crystal	symmetry	theory	result
In8 S1 Se5 Te2	Pm	PBE+D3(BJ)	ρ 5.405 g cm⁻³; mean NN distance 2.668 angstrom; a 7.065 angstrom; b 4.089 angstrom; c 17.03 angstrom; ∠(a, c) of the conventional cell 90.43 °
FeWS3Se	P3m1	rev-vdW-DF2	volume per atom 17.6 Å^3/atom
Ge1 O4 Zr1	P2_1/c	rigid-ion Morse (force field)	lowest optical-branch frequency at the BZ center (negative for an imaginary mode) 166.1 cm⁻¹
Au1 Cs1	Pm-3m	PBEsol	bulk modulus B 15 GPa